rhombohedral Sn2GaCuO6 [R3]
functional: r²SCAN+rVV10
enthalpy of formation: -1.62 eV atom⁻¹

Si2GeSn [Pmm2]
functional: PET-OMAD-S (machine-learned potential)
enthalpy of formation: 0.09 eV atom⁻¹

tetragonal NbTaTi2Ge2 [P-4m2]
functional: HSE06
enthalpy of formation: -0.55 eV atom⁻¹

trigonal Cd6SSe2Te3 [P3m1]
functional: PET-OMAD-S (machine-learned potential)
enthalpy of formation: -0.45 eV atom⁻¹

rhombohedral AlGaIn6Sb8 [R3m]
functional: SG4
remark: doubtful: it includes the strain energy of another functional's geometry
enthalpy of formation: -0.01 eV atom⁻¹

rhombohedral SnLa2SrO6 [R-3]
functional: SevenNet-l3i5 (machine-learned potential)
enthalpy of formation: -2.77 eV atom⁻¹

monoclinic Ga4InAgTeS3Se4 [Cm]
functional: HSE06
enthalpy of formation: -0.63 eV atom⁻¹

PdAu2Ga [Fmmm]
functional: PBEsol
enthalpy of formation: -0.31 eV atom⁻¹

trigonal TiHf2Te6 [P-3m1]
functional: BEEF-vdW
enthalpy of formation: -0.75 eV atom⁻¹

orthorhombic MgCaY2Cs2Se6 [Amm2]
functional: r²SCAN
enthalpy of formation: -1.88 eV atom⁻¹

tetragonal CuNi3Fe2 [P4/mmm]
functional: PBEsol
enthalpy of formation: -0.03 eV atom⁻¹

monoclinic AlAgRbF6 [C2]
functional: SOGGA
enthalpy of formation: -2.52 eV atom⁻¹

tetragonal CSi9 [I-4]
functional: LDA
remark: doubtful: it includes the strain energy of another functional's geometry
enthalpy of formation: 0.06 eV atom⁻¹

rhombohedral Al2YSc2N5 [R-3m]
functional: LDA
remark: doubtful: it includes the strain energy of another functional's geometry
enthalpy of formation: -1.85 eV atom⁻¹

trigonal Ni2TiLaGe2 [P-3m1]
functional: PBEsol
enthalpy of formation: -0.79 eV atom⁻¹

trigonal In3PAsSb [P3m1]
functional: PBEsol
enthalpy of formation: -0.12 eV atom⁻¹

monoclinic PdPt3Si2 [Cm]
functional: PBEsol
enthalpy of formation: -0.73 eV atom⁻¹

Zr5AlC2 [P-6m2]
functional: SCAN
remark: doubtful: it includes the strain energy of another functional's geometry
enthalpy of formation: -0.66 eV atom⁻¹

cubic OsNbAs [F-43m]
functional: MACE-MPA-0 (machine-learned potential)
enthalpy of formation: -0.18 eV atom⁻¹

orthorhombic CuRhMo2 [Pmmm]
functional: GAM
enthalpy of formation: 0.12 eV atom⁻¹

triclinic SnCdAgCuSTe3 [P1]
functional: r²SCAN+SOC
remark: doubtful: it includes the strain energy of another functional's geometry
enthalpy of formation: -0.31 eV atom⁻¹

monoclinic Na4H2O2BrCl [Pm]
functional: r²SCAN+D3(BJ)
enthalpy of formation: -1.71 eV atom⁻¹

monoclinic Ga4In2Te3SSe2 [Cm]
functional: rVV10
enthalpy of formation: -0.40 eV atom⁻¹

triclinic Rb2SeSO5 [P1]
functional: LDA
remark: doubtful: it includes the strain energy of another functional's geometry
enthalpy of formation: -1.66 eV atom⁻¹